DFT results

Within r²SCAN, K5(CN2)3 in No. 229 is found to have a potassium 3p occupation number per atom of 6.0, a centre of gravity of the occupied K 3p states with respect to the Fermi energy of -12.78 eV, a carbon 2p occupation number per atom of 2.0, a centre of gravity of the occupied C 2p states with respect to the Fermi energy of -4.31 eV, a nitrogen 2p occupation number per atom of 4.0 and a centre of gravity of the occupied N 2p states with respect to the Fermi energy of -2.56 eV.
Within r²SCAN, GdCu4In in No. 216 is found to have an indium 5s occupation number per atom of 1.2, a centre of gravity of the occupied In 5s states with respect to the Fermi energy of -6.19 eV, an indium 5p occupation number per atom of 2.8 and a centre of gravity of the occupied In 5p states with respect to the Fermi energy of -2.75 eV.
C8H8Cl2N4 in No. 2 was studied in r2SCAN+rVV10, where its carbon 2p occupation number per atom equals 2.6, its normalized first moment of the occupied C 2p projected density of states about the VBM equals -4.96 eV, its hydrogen 1s occupation number per atom equals 0.7, its normalized first moment of the occupied H 1s projected density of states about the VBM equals -5.08 eV, its nitrogen 2p occupation number per atom equals 3.6 and its normalized first moment of the occupied N 2p projected density of states about the VBM equals -4.11 eV.
Within r²SCAN, CaRh2Sn2 in No. 129 is found to have a rhodium 4d occupation number per atom of 8.6, a centre of gravity of the occupied Rh 4d states with respect to the Fermi energy of -2.46 eV, a tin 5s occupation number per atom of 1.4, a centre of gravity of the occupied Sn 5s states with respect to the Fermi energy of -7.93 eV, a tin 5p occupation number per atom of 2.8 and a centre of gravity of the occupied Sn 5p states with respect to the Fermi energy of -3.22 eV.
ZrTi3Zn8 in No. 156 was studied in r²SCAN, where its zirconium 4d occupation number per atom equals 3.7, its centre of gravity of the occupied Zr 4d states with respect to the Fermi energy equals -1.83 eV, its titanium 3d occupation number per atom equals 3.1, its centre of gravity of the occupied Ti 3d states with respect to the Fermi energy equals -1.27 eV, its zinc 3d occupation number per atom equals 9.9 and its centre of gravity of the occupied Zn 3d states with respect to the Fermi energy equals -7.50 eV.
Li2HgGa2I6 in No. 2 was studied in r2SCAN+rVV10, where its mercury 5d occupation number per atom equals 9.9, its normalized first moment of the occupied Hg 5d projected density of states about the VBM equals -6.10 eV, its gallium 4s occupation number per atom equals 1.4, its normalized first moment of the occupied Ga 4s projected density of states about the VBM equals -5.42 eV, its gallium 4p occupation number per atom equals 1.8 and its iodine 5p occupation number per atom equals 5.4.
Within r2SCAN+rVV10, C13H14ClN3O3Pt in No. 2 is found to have a carbon 2p occupation number per atom of 2.7, a normalized first moment of the occupied C 2p projected density of states about the VBM of -5.77 eV, an oxygen 2p occupation number per atom of 4.6, a normalized first moment of the occupied O 2p projected density of states about the VBM of -5.16 eV, a chlorine 3p occupation number per atom of 5.5 and a normalized first moment of the occupied Cl 3p projected density of states about the VBM of -3.15 eV.
CrPt6Ag in No. 123 was studied in r²SCAN, where its chromium 3d occupation number per atom equals 4.9, its centre of gravity of the occupied Cr 3d states with respect to the Fermi energy equals -2.29 eV, its platinum 5d occupation number per atom equals 9.0, its centre of gravity of the occupied Pt 5d states with respect to the Fermi energy equals -3.38 eV, its silver 4d occupation number per atom equals 9.8 and its centre of gravity of the occupied Ag 4d states with respect to the Fermi energy equals -4.46 eV.
Within r²SCAN, Ca13Nb3Si8O36 in No. 1 is found to have a niobium 4d occupation number per atom of 2.6, a normalized first moment of the occupied Nb 4d projected density of states about the VBM of -6.05 eV, a silicon 3p occupation number per atom of 0.9, a normalized first moment of the occupied Si 3p projected density of states about the VBM of -6.59 eV, an oxygen 2p occupation number per atom of 5.2 and a normalized first moment of the occupied O 2p projected density of states about the VBM of -4.95 eV.
Within r²SCAN, YRuPd2Ga4 in No. 166 is found to have an yttrium 4d occupation number per atom of 2.1, a centre of gravity of the occupied Y 4d states with respect to the Fermi energy of -2.20 eV, a ruthenium 4d occupation number per atom of 7.6, a centre of gravity of the occupied Ru 4d states with respect to the Fermi energy of -2.50 eV, a palladium 4d occupation number per atom of 9.2 and a centre of gravity of the occupied Pd 4d states with respect to the Fermi energy of -3.91 eV.
Ti6AuSb in No. 200 was studied in r²SCAN, where its antimony 5p occupation number per atom equals 3.8 and its centre of gravity of the occupied Sb 5p states with respect to the Fermi energy equals -4.21 eV.
RbFeAs2O7 in No. 2 was studied in r2SCAN+U, where its arsenic 4p occupation number per atom equals 1.2, its normalized first moment of the occupied As 4p projected density of states about the VBM equals -4.66 eV, its oxygen 2p occupation number per atom equals 5.0 and its normalized first moment of the occupied O 2p projected density of states about the VBM equals -2.33 eV.
Within r²SCAN, TiCuSn4 in No. 124 is found to have a tin 5p occupation number per atom of 2.6 and a centre of gravity of the occupied Sn 5p states with respect to the Fermi energy of -3.26 eV.
Within r²SCAN, Nb3AuSn in No. 11 is found to have a niobium 4d occupation number per atom of 4.3, a centre of gravity of the occupied Nb 4d states with respect to the Fermi energy of -1.94 eV, a gold 5d occupation number per atom of 9.5, a centre of gravity of the occupied Au 5d states with respect to the Fermi energy of -5.11 eV, a tin 5s occupation number per atom of 1.3 and a centre of gravity of the occupied Sn 5s states with respect to the Fermi energy of -8.15 eV.
Within r²SCAN, TaW in No. 129 is found to have a tantalum 5d occupation number per atom of 4.0, a centre of gravity of the occupied Ta 5d states with respect to the Fermi energy of -1.98 eV, a tungsten 5d occupation number per atom of 5.0 and a centre of gravity of the occupied W 5d states with respect to the Fermi energy of -2.33 eV.
Within r2SCAN+rVV10, Cs3CeAc3Se8 in R-3m is found to have a cesium 5p occupation number per atom of 6.0, a normalized first moment of the occupied Cs 5p projected density of states about the VBM of -7.61 eV, a cerium 5d occupation number per atom of 2.1, a cerium 4f occupation number per atom of 1.0, a normalized first moment of the occupied Ce 4f projected density of states about the VBM of -0.36 eV and an actinium 6d occupation number per atom of 1.7.
Zn2CoCl6 in No. 15 was studied in r2SCAN+U+rVV10, where its zinc 3d occupation number per atom equals 10, its normalized first moment of the occupied Zn 3d projected density of states about the VBM equals -5.11 eV, its cobalt 3d occupation number per atom equals 7.2, its normalized first moment of the occupied Co 3d projected density of states about the VBM equals -2.74 eV, its chlorine 3p occupation number per atom equals 5.6 and its normalized first moment of the occupied Cl 3p projected density of states about the VBM equals -1.77 eV.
K3CdB5O10 in No. 14 was studied in r²SCAN, where its oxygen 2p occupation number per atom equals 5.0 and its normalized first moment of the occupied O 2p projected density of states about the VBM equals -2.75 eV.
Au2GeBi in No. 166 was studied in r²SCAN, where its bismuth 6s occupation number per atom equals 1.9, its centre of gravity of the occupied Bi 6s states with respect to the Fermi energy equals -11.02 eV, its bismuth 6p occupation number per atom equals 3.1 and its centre of gravity of the occupied Bi 6p states with respect to the Fermi energy equals -3.31 eV.
La2AgSi in Amm2 was studied in r²SCAN, where its silicon 3p occupation number per atom equals 3.1 and its centre of gravity of the occupied Si 3p states with respect to the Fermi energy equals -1.67 eV.
Ba3VO5 in No. 140 was studied in r2SCAN+U, where its barium 5p occupation number per atom equals 5.8, its normalized first moment of the occupied Ba 5p projected density of states about the VBM equals -13.12 eV, its vanadium 3d occupation number per atom equals 3.1, its normalized first moment of the occupied V 3d projected density of states about the VBM equals -4.41 eV, its oxygen 2p occupation number per atom equals 5.1 and its normalized first moment of the occupied O 2p projected density of states about the VBM equals -4.06 eV.
Within r²SCAN, SrPd6As2 in No. 123 is found to have a palladium 4d occupation number per atom of 9.3, a centre of gravity of the occupied Pd 4d states with respect to the Fermi energy of -2.68 eV, an arsenic 4s occupation number per atom of 1.6, a centre of gravity of the occupied As 4s states with respect to the Fermi energy of -11.73 eV, an arsenic 4p occupation number per atom of 3.7 and a centre of gravity of the occupied As 4p states with respect to the Fermi energy of -4.11 eV.
SrAuF4 in No. 140 was studied in r²SCAN, where its gold 5d occupation number per atom equals 9.1, its normalized first moment of the occupied Au 5d projected density of states about the VBM equals -2.58 eV, its fluorine 2p occupation number per atom equals 5.7 and its normalized first moment of the occupied F 2p projected density of states about the VBM equals -4.00 eV.
colquiriite-type LiSrAlF6 was studied in r²SCAN, where its aluminum 3p occupation number per atom equals 0.5, its normalized first moment of the occupied Al 3p projected density of states about the VBM equals -2.60 eV, its fluorine 2p occupation number per atom equals 5.7 and its normalized first moment of the occupied F 2p projected density of states about the VBM equals -1.27 eV.
Within r²SCAN, Mn4GaSiC2 in No. 187 is found to have a silicon 3p occupation number per atom of 2.9, a centre of gravity of the occupied Si 3p states with respect to the Fermi energy of -4.77 eV, a carbon 2p occupation number per atom of 3.4 and a centre of gravity of the occupied C 2p states with respect to the Fermi energy of -5.49 eV.
InGa14Al in No. 38 was studied in r²SCAN, where its indium 5s occupation number per atom equals 1.1, its centre of gravity of the occupied In 5s states with respect to the Fermi energy equals -4.93 eV, its indium 5p occupation number per atom equals 1.8, its centre of gravity of the occupied In 5p states with respect to the Fermi energy equals -4.56 eV, its gallium 4s occupation number per atom equals 1.2 and its centre of gravity of the occupied Ga 4s states with respect to the Fermi energy equals -5.17 eV.
AuScS2 in No. 160 was studied in r²SCAN, where its gold 5d occupation number per atom equals 9.7, its normalized first moment of the occupied Au 5d projected density of states about the VBM equals -2.95 eV, its scandium 3d occupation number per atom equals 1.7, its sulfur 3p occupation number per atom equals 4.8 and its normalized first moment of the occupied S 3p projected density of states about the VBM equals -3.19 eV.
CaY2Se3 in No. 164 was studied in r²SCAN, where its yttrium 4d occupation number per atom equals 2.2, its selenium 4p occupation number per atom equals 4.9 and its centre of gravity of the occupied Se 4p states with respect to the Fermi energy equals -5.00 eV.
GdFeC2 in Amm2 was studied in r²SCAN, where its gadolinium 5d occupation number per atom equals 2.0, its centre of gravity of the occupied Gd 5d states with respect to the Fermi energy equals -3.54 eV, its gadolinium 4f occupation number per atom equals 7.1, its centre of gravity of the occupied Gd 4f states with respect to the Fermi energy equals -5.01 eV, its iron 3d occupation number per atom equals 6.6 and its centre of gravity of the occupied Fe 3d states with respect to the Fermi energy equals -2.61 eV.
Within r²SCAN, Ru6Ga5Al in No. 65 is found to have an aluminum 3p occupation number per atom of 1.9 and a centre of gravity of the occupied Al 3p states with respect to the Fermi energy of -3.94 eV.
LiHfNiAl in No. 216 was studied in r²SCAN, where its hafnium 5d occupation number per atom equals 3.3, its normalized first moment of the occupied Hf 5d projected density of states about the VBM equals -1.76 eV, its nickel 3d occupation number per atom equals 8.8, its normalized first moment of the occupied Ni 3d projected density of states about the VBM equals -1.96 eV, its aluminum 3p occupation number per atom equals 2.8 and its normalized first moment of the occupied Al 3p projected density of states about the VBM equals -2.09 eV.
Within r²SCAN, Rb3Y(BO3)2 in P-3m1 is found to have an oxygen 2p occupation number per atom of 5.0 and a normalized first moment of the occupied O 2p projected density of states about the VBM of -2.51 eV.